Calculated properties

| Compound | Symmetry | Case | Theory | Result |
|---|---|---|---|---|
| tetragonal ScZrNi₂ | P4/mmm | - | DFT (r2SCAN) | DOS within ~0.2 eV of E_F 0.859 states/eV per atom; mean Fermi velocity ⟨v_F⟩ 4.218 10⁵ m/s; direction-averaged Drude plasma frequency 5.452 eV; ħω_p,ab 5.540 eV; bare c-axis plasma frequency ω_p,c 5.271 eV; direction-averaged ρλ 7.844 10⁻¹⁶ Ω m² |
| tetragonal Zr₄WCr | P4/mmm | - | hybrid DFT (HSE06) | DOS within ~0.2 eV of E_F 0.875 states/eV per atom; spin polarization near the Fermi level 10.51 %; maximum local spin moment 3.781 μ_B |
| orthorhombic Ba₂CuO₃ | Immm | (001) in-plane biaxial strain of +1.5% | r²SCAN+SOC | DOS within ~0.2 eV of E_F 0.115 states/eV per atom |
| orthorhombic PbMg₂ZnSeTe₃ | Amm2 | at the lattice parameters of HgMg₂ZnSeTe₃ | hybrid DFT (HSE06) | DOS within ~0.2 eV of E_F 0.072 states/eV per atom |
| orthorhombic Ti₂PtSi₂ | Immm | - | DFT (r2SCAN) | DOS within ~0.2 eV of E_F 0.649 states/eV per atom; direction-averaged Drude plasma frequency 3.840 eV; direction-averaged ρλ 12.71 10⁻¹⁶ Ω m² |
| CrB-type YGe | Cmcm | -1.6% biaxial strain in the (001) plane | DFT (r2SCAN) | DOS within ~0.2 eV of E_F 0.479 states/eV per atom; mean Fermi velocity ⟨v_F⟩ 4.765 10⁵ m/s; strain-induced change in total energy 6.856 meV per atom; average in-plane stress (σ_xx + σ_yy)/2 (tensile > 0) -3.140 GPa |
| TaSi2 | Cmcm | on the lattice of HfSi2 | OFR2 | DOS within ~0.2 eV of E_F 0.427 states/eV per atom |
| orthorhombic ZrV₃C₄ | Pmmm | - | OFR2 | DOS within ~0.2 eV of E_F 0.510 states/eV per atom |